First-principles data

| Formula | Symmetry | System | Method | Remark | E_vac − EF [eV] | expt. |
|---|---|---|---|---|---|---|
| ordered ZrS0.5SeTe0.5 | Pm | freestanding sheet, 2 ML | SCAN | - | 5.09 | - |
| NaCl-type LaSb | - | (110) surface, 9.1 Å slab | GGA-PBEsol | - | 3.57 | - |
| LaPt2GeSi | Pmm2 | (010) surface, 15.1 Å film | GGA-PBEsol | - | 4.09 | - |
| WMoSi4 | - | (100) film, about 8 Å thick ({001} on the underlying tetragonal axes) | r²SCAN | - | 4.62 | - |
| ReGe2 | C2/m | (100) surface, 16.0 Å slab | GGA-PBEsol | - | 4.71 | - |
| Ge5SiAsP5 | - | P-site S (S_P) (site 2 of 5) in a sheet, x_S = 20% | r²SCAN | - | 4.76 | - |
| CoNiB2 | P21/m | (001) surface, 10.7 Å film | GGA-PBEsol | - | 4.71 | - |
| WSSe | - | Bi substituting for Se in a sheet, 8.33% Bi | GGA-PBEsol | doubtful | 4.77 | - |
| TaSn3Se8 | P2/m | freestanding sheet, 1 layer thick | r2SCAN+rVV10 | - | 5.37 | - |
| Co2NiSi6 | I4/mmm | (100) surface, 5.6 Å slab | r²SCAN | - | 5.00 | - |
| ZrN | P63/mmc | (10-10) surface, 8.2 Å slab | GGA-PBEsol | - | 4.01 | ZrN (Fm-3m): work function 3.9 eV |
| WSiGe | Pmmn | (010) surface, 8.0 Å film | r²SCAN | - | 4.57 | - |
| W | - | (110) surface, 6.7 Å slab | AM05 | - | 4.82 | work function 5.26 eV (single crystal, (110) face) |
| SiC | P3m1 | (11-20) surface, 4.6 Å slab | GGA-PBEsol | - | 4.96 | SiC (phase not stated): work function 3.5 eV (apparent (Richardson) work function, thermionic emission) |
| TiCrN2 | P4/mmm | (110) surface, 8.3 Å slab | GGA-PBEsol | - | 3.41 | - |
| rhombohedral Bi | R-3m | (0001) surface, 11.6 Å slab | GGA-PBEsol | - | 4.27 | Bi (rhombohedral, R-3m): work function 4.34 eV |